{"compound": "VPtSe3Te", "space_group": "Cm", "system": "(100)-plane biaxial strain: +1%", "method": "rev-vdW-DF2", "net magnetic moment μ [μ_B/atom]": 0.2}
{"compound": "TiMoCo3Pt3", "space_group": "P-4m2", "system": "-1.5% biaxial strain in the (001) plane", "method": "DFT (PBEsol)", "net magnetic moment μ [μ_B/atom]": 0.3}
{"compound": "Rb2MnF5", "space_group": "P4/mmm", "method": "DFT (PBEsol)", "net magnetic moment μ [μ_B/atom]": 0.5}
{"compound": "MgIrRuFeC", "space_group": "Pmmm", "method": "HSE06 hybrid DFT", "remark": "not the ground state", "net magnetic moment μ [μ_B/atom]": 0.7}
{"compound": "Ag2Cu2O3", "space_group": "I41/amd", "method": "DFT (PBEsol)", "remark": "doubtful", "net magnetic moment μ [μ_B/atom]": 0.0}
{"compound": "h-ferrosoferric oxide", "space_group": "Cmcm", "system": "P = 5 GPa", "method": "r2SCAN meta-GGA", "remark": "not the ground state", "net magnetic moment μ [μ_B/atom]": 2.0, "measured": "Fe3O4 (magnetite) at ambient pressure: saturation moment per atom = 0.586 μB (extrapolated to 0 K)"}
{"compound": "CoRu7", "space_group": "Fm-3m", "system": "in the unit cell of CoNi7", "method": "TASK", "net magnetic moment μ [μ_B/atom]": 0.0}
{"compound": "Ta2Mn3Al", "space_group": "Cmmm", "system": "+2.4% (001) biaxial strain, out-of-plane dimension fixed", "method": "r2SCAN meta-GGA", "net magnetic moment μ [μ_B/atom]": 0.7}
{"compound": "PuCo3", "space_group": "R-3m", "system": "+1.5% biaxial strain in the (0001) plane", "method": "r2SCAN meta-GGA", "net magnetic moment μ [μ_B/atom]": 2.0}
{"compound": "CrTiNbN3", "space_group": "P3m1", "system": "(10-10)-plane biaxial strain: +2.25%", "method": "DFT (PBEsol)", "net magnetic moment μ [μ_B/atom]": 0.4}
{"compound": "CoPtPdNi5", "space_group": "P4/mmm", "system": "uniaxial [110] strain of +0.5%", "method": "r2SCAN meta-GGA", "net magnetic moment μ [μ_B/atom]": 0.8}
{"compound": "CrV3C2N2", "space_group": "P-6m2", "method": "DFT-LDA", "net magnetic moment μ [μ_B/atom]": 0.0}